DFT results

CaPtInSn in Cmc21; r2SCAN meta-GGA; permittivity at 633 nm (ε1): 0.03; permittivity at 633 nm (ε2): 17
La₆PTe₃S₂ in C2/m; r²SCAN+rVV10; permittivity at 633 nm (ε1): 1.0; permittivity at 633 nm (ε2): 2.4
D024 HfPd₃; r2SCAN meta-GGA; permittivity at 633 nm (ε1): 27; permittivity at 633 nm (ε2): 26
Hf6C3ON2 in C2/m; r2SCAN meta-GGA; permittivity at 633 nm (ε1): -7.5; permittivity at 633 nm (ε2): 6.5
Eu2AuGe3 in Fmmm; r2SCAN meta-GGA; permittivity at 633 nm (ε1): 9.9; permittivity at 633 nm (ε2): 17
Y4Pt2In5 in P2/m; r2SCAN meta-GGA; permittivity at 633 nm (ε1): -4.2; permittivity at 633 nm (ε2): 15
KGa in Pnma; r2SCAN meta-GGA; permittivity at 633 nm (ε1): 7.3; permittivity at 633 nm (ε2): 9.5
Y2ScIrGa3Ge2 in Amm2; r2SCAN meta-GGA; permittivity at 633 nm (ε1): 11; permittivity at 633 nm (ε2): 25
Ca₂Au₄Zn₅ in Fmmm; r2SCAN meta-GGA; permittivity at 633 nm (ε1): -8.2; permittivity at 633 nm (ε2): 14
ScRuGe in P6̄2m; r2SCAN meta-GGA; permittivity at 633 nm (ε1): 4.7; permittivity at 633 nm (ε2): 22
NiRh₂Zn in P4/mmm; r2SCAN meta-GGA; permittivity at 633 nm (ε1): -13; permittivity at 633 nm (ε2): 20
ScRhIrSi₂ in I4̄m2; r2SCAN meta-GGA; permittivity at 633 nm (ε1): 1.2; permittivity at 633 nm (ε2): 17
SrMgCu₄ in F4̄3m; r2SCAN meta-GGA; permittivity at 633 nm (ε1): -12; permittivity at 633 nm (ε2): 13
CoNiGa₂ in P4/mmm; r2SCAN meta-GGA; permittivity at 633 nm (ε1): 0.45; permittivity at 633 nm (ε2): 11
Ag₃PdF₈ in R3̄m; r2SCAN meta-GGA; permittivity at 633 nm (ε1): 1.9; permittivity at 633 nm (ε2): 3.1
Sr₂CaSiO in P4/mmm; r2SCAN meta-GGA; permittivity at 633 nm (ε1): 9.0; permittivity at 633 nm (ε2): 8.3
NiBiAs in P2₁/c; r2SCAN meta-GGA; permittivity at 633 nm (ε1): 1.3; permittivity at 633 nm (ε2): 33
Nb2PtN in Cmcm; r2SCAN meta-GGA; permittivity at 633 nm (ε1): 2.5; permittivity at 633 nm (ε2): 31
Hf₂ZrNbO in P4/mmm; r2SCAN meta-GGA; permittivity at 633 nm (ε1): -3.1; permittivity at 633 nm (ε2): 23
LaRuIrGe₂ in I4̄m2; r2SCAN meta-GGA; permittivity at 633 nm (ε1): 7.2; permittivity at 633 nm (ε2): 16
Sc₆Zn₂CO in Fm3̄m; r2SCAN meta-GGA; permittivity at 633 nm (ε1): 2.4; permittivity at 633 nm (ε2): 17
LaPt2Zn3 in P6/mmm; r2SCAN meta-GGA; permittivity at 633 nm (ε1): -9.2; permittivity at 633 nm (ε2): 10
Mg₅IrAg in P4/mmm; r2SCAN meta-GGA; permittivity at 633 nm (ε1): -13; permittivity at 633 nm (ε2): 13
Ir₅Al₆ in Immm; r2SCAN meta-GGA; permittivity at 633 nm (ε1): 6.1; permittivity at 633 nm (ε2): 20
MgPt₉Sn₂ in P4/mmm; r2SCAN meta-GGA; permittivity at 633 nm (ε1): 7.7; permittivity at 633 nm (ε2): 41
La2PdZn in P21/m; r2SCAN meta-GGA; permittivity at 633 nm (ε1): -7.0; permittivity at 633 nm (ε2): 12
Rh₃IrIn₄ in P4/mmm; r2SCAN meta-GGA; permittivity at 633 nm (ε1): 0.43; permittivity at 633 nm (ε2): 15
Ba8PdPt3 in R-3m; r²SCAN+rVV10; permittivity at 633 nm (ε1): -0.78; permittivity at 633 nm (ε2): 7.2
CaNiAl₃ in P2₁/m; r2SCAN meta-GGA; permittivity at 633 nm (ε1): -4.1; permittivity at 633 nm (ε2): 18
Zr5Co2 in C2/c; r2SCAN meta-GGA; permittivity at 633 nm (ε1): 1.0; permittivity at 633 nm (ε2): 26
FeIr₂ in I4/mmm; r2SCAN meta-GGA; permittivity at 633 nm (ε1): -14; permittivity at 633 nm (ε2): 41
BaCu₃Sb₂ in C2/m; r2SCAN meta-GGA; permittivity at 633 nm (ε1): 7.4; permittivity at 633 nm (ε2): 13